ZnO(0001) (wurtzite, hydroxylated, 5.6 bridging OH/nm²), surface Zn atom (bonded to 3 O, and to Cl of the adsorbate; 1.3 Å below the adsorbate-free surface's top heavy atom) beside the adsorbed product of the step O-SnCl3* + H2O → O-SnCl2(OH)* + HCl (earlier: SnCl4 binds at O-H and loses Cl as HCl), areal coverage of 0.92 per square nanometer by PBEsol ΔSCF on r2SCAN+rVV10 geometries (remark: its lab check passed, but had no case like this; the slab has an unscreened polarization field; the slab's own field lowers the top's lines by roughly 0.2 eV against the substrate's; its calibration, in a metal, may not carry over; the product may have lower forms) => binding energy E_b of the zinc 2p3/2 level with respect to the vacuum level of the surface without adsorbates (calibrated to one measured line) 1024.20 eV